[r²SCAN+rVV10] organosilicate glass (SiCOH) with two methyl groups to three Si (modelled as Si27C18O45H54), reaction Si-O + H2O → Si-OH + H-O of one molecule with one Si-O bond, at one 1.61 Å bond picked as typical, with the attacked Si bonded to 4 O, and the leaving O to 2 Si at an angle of 145° to the bond, at the transition state (remark: the glass is a bond-switching model): magnitude of the imaginary frequency with all other glass atoms fixed = 269 1/cm, Si–O distance for the scissile bond (attacked to departing atom) = 1.84 Å, Si(attacked)–O(molecule) distance = 1.84 Å, internuclear distance r from the transferred H to the O of the attacking molecule = 1.39 Å, distance between the leaving O and the transferred H = 1.07 Å
[r²SCAN+rVV10] a-SiC:H (42 at.% H, Si40C44H60), reaction Si-CH3 + H2 → Si-H + CH4 of one molecule with one Si-CH3 bond, at one 1.89 Å bond picked for a low transition state, with the attacked Si bonded to 3 C and 1 Si, and the leaving C to 3 H and 1 Si at angles of 107°, 107° and 119° to the bond, at the transition state (remark: the glass is a bond-switching model; other bonds change too): magnitude of the imaginary frequency with all other glass atoms fixed = 1366 1/cm, Si–C distance for the scissile bond (attacked to departing atom) = 2.27 Å, distance from the molecule-derived attacking H to the attacked Si site = 1.72 Å, distance d(H–H) between the molecule's attacking atom and the atom being transferred = 1.11 Å, distance between the leaving C and the transferred H = 1.35 Å
[r²SCAN+rVV10] amorphous Si36N22C28H54 (SiCN:H, [H] = 39 at.%), reaction Si-C + H2 → Si-H + H-C of one molecule with one Si-C bond, at one 1.85 Å bond picked as typical, with the attacked Si bonded to 1 H, 1 N and 2 C, and the leaving C to 1 H and 3 Si at angles of 106°, 110° and 116° to the bond, at the transition state (remark: the glass is a bond-switching model; other bonds change too): magnitude of the imaginary frequency with all other glass atoms fixed = 529 1/cm, Si–C distance for the scissile bond (attacked to departing atom) = 2.21 Å, distance from the molecule-derived attacking H to the attacked Si site = 1.61 Å, distance d(H–H) between the molecule's attacking atom and the atom being transferred = 1.27 Å, distance between the leaving C and the transferred H = 1.24 Å
[r²SCAN+rVV10] F-doped silicon oxide (SiOF) with 7 at.% F (amorphous Si36F8O68 model), reaction Si-O + HF → Si-F + H-O of one molecule with one Si-O bond, at one 1.62 Å bond picked for a low transition state, with the attacked Si bonded to 1 F and 3 O, and the leaving O to 2 Si at an angle of 122° to the bond, at the transition state (remark: the glass is a bond-switching model; the attacked bond doesn't fully break): magnitude of the imaginary frequency with all other glass atoms fixed = 546 1/cm, Si–O distance for the scissile bond (attacked to departing atom) = 1.74 Å, Si(attacked)–F(molecule) distance = 1.94 Å, internuclear distance r from the transferred H to the F of the attacking molecule = 1.20 Å, distance between the leaving O and the transferred H = 1.17 Å
[r²SCAN+rVV10] methyl-terminated OSG (SiCOH) with Me/Si ≈ 0.33 (Si30C10O55H30 cell), reaction Si-CH3 + H2 → Si-H + CH4 of one molecule with one Si-CH3 bond, at one 1.83 Å bond picked for a low product, with the attacked Si bonded to 3 O and 1 C, and the leaving C to 3 H and 1 Si at angles of 110°, 111° and 112° to the bond, at the transition state (remark: the glass is a bond-switching model; other bonds change too): magnitude of the imaginary frequency with all other glass atoms fixed = 1362 1/cm, Si–C distance for the scissile bond (attacked to departing atom) = 2.13 Å, distance from the molecule-derived attacking H to the attacked Si site = 1.68 Å, distance d(H–H) between the molecule's attacking atom and the atom being transferred = 1.10 Å, distance between the leaving C and the transferred H = 1.40 Å
[r²SCAN+rVV10] a-SiOCN (11 at.% H, Si40O40N18C10H14 supercell), reaction Si-N + H2O → Si-OH + H-N of one molecule with one Si-N bond, at one 1.72 Å bond picked as typical, with the attacked Si bonded to 2 O and 2 N, and the leaving N to 3 Si at angles of 122° and 127° to the bond, at the transition state (remark: the glass is a bond-switching model; the attacked bond doesn't fully break): magnitude of the imaginary frequency with all other glass atoms fixed = 980 1/cm, Si–N distance for the scissile bond (attacked to departing atom) = 1.87 Å, Si(attacked)–O(molecule) distance = 1.91 Å, internuclear distance r from the transferred H to the O of the attacking molecule = 1.34 Å, distance between the leaving N and the transferred H = 1.21 Å
[r²SCAN+rVV10] methylated silica glass (SiCOH) with equal numbers of methyl groups and Si atoms (simulation cell Si22C22O33H66), reaction Si-CH3 + H2 → Si-H + CH4 of one molecule with one Si-CH3 bond, transition state of attack on Si (linked to 3 O, 1 C) with C leaving (linked to 3 H, 1 Si, at 110°/111°/112° to the bond), for one representative linkage of 1.85 Å (remark: the glass is a bond-switching model; other bonds change too): magnitude of the imaginary frequency with all other glass atoms fixed = 1257 1/cm, Si–C distance for the scissile bond (attacked to departing atom) = 2.20 Å, distance from the molecule-derived attacking H to the attacked Si site = 1.67 Å, distance d(H–H) between the molecule's attacking atom and the atom being transferred = 1.11 Å, distance between the leaving C and the transferred H = 1.36 Å
[r²SCAN+rVV10] OSG (SiCOH) with a Si-CH2-Si to Si-O-Si ratio of 1:3 (Si32C16O48H32 cell), reaction Si-O + H2O → Si-OH + H-O of one molecule with one Si-O bond, transition state of the reaction at one 1.63 Å bond chosen for a low-energy saddle point, where the Si under attack has 4 O neighbours and the leaving O has 2 Si, its other bond lying at 134° to this one (remark: the glass is a bond-switching model): magnitude of the imaginary frequency with all other glass atoms fixed = 876 1/cm, Si–O distance for the scissile bond (attacked to departing atom) = 1.91 Å, Si(attacked)–O(molecule) distance = 1.78 Å, internuclear distance r from the transferred H to the O of the attacking molecule = 1.16 Å, distance between the leaving O and the transferred H = 1.24 Å
[r²SCAN+rVV10] amorphous Si2N2O network, reaction Si-O + H2 → Si-H + H-O of one molecule with one Si-O bond, transition structure for one 1.65 Å bond taken as typical, between an attacked Si with 1 O and 3 N nearest neighbours and a leaving O with 2 Si at 115° to the bond (remark: a learned potential made the glass): magnitude of the imaginary frequency with all other glass atoms fixed = 733 1/cm, Si–O distance for the scissile bond (attacked to departing atom) = 1.93 Å, distance from the molecule-derived attacking H to the attacked Si site = 1.57 Å, distance d(H–H) between the molecule's attacking atom and the atom being transferred = 1.19 Å, distance between the leaving O and the transferred H = 1.07 Å
[r²SCAN+rVV10] amorphous Si36O75H6 cell representing SiO2 with one OH per six silicon atoms, reaction Si-O + HCl → Si-Cl + H-O of one molecule with one Si-O bond, at one 1.61 Å bond picked for a low product, with the attacked Si bonded to 4 O, and the leaving O to 2 Si at an angle of 141° to the bond, at the transition state (remark: the glass is a bond-switching model): magnitude of the imaginary frequency with all other glass atoms fixed = 57 1/cm, Si–O distance for the scissile bond (attacked to departing atom) = 1.80 Å, Si(attacked)–Cl(molecule) distance = 2.52 Å, internuclear distance r from the transferred H to the Cl of the attacking molecule = 1.79 Å, distance between the leaving O and the transferred H = 1.06 Å
[r²SCAN+rVV10] hydrogenated amorphous silicon nitride (SiN:H) with 20% H (modelled as Si44N62H26), reaction Si-N + H2 → Si-H + H-N of one molecule with one Si-N bond, at one 1.75 Å bond picked for a low transition state, with the attacked Si bonded to 4 N, and the leaving N to 3 Si at angles of 116° and 133° to the bond, at the transition state (remark: the glass is a bond-switching model; other bonds change too; the attacked bond doesn't fully break): magnitude of the imaginary frequency with all other glass atoms fixed = 1228 1/cm, Si–N distance for the scissile bond (attacked to departing atom) = 1.94 Å, distance from the molecule-derived attacking H to the attacked Si site = 1.65 Å, distance d(H–H) between the molecule's attacking atom and the atom being transferred = 0.98 Å, distance between the leaving N and the transferred H = 1.42 Å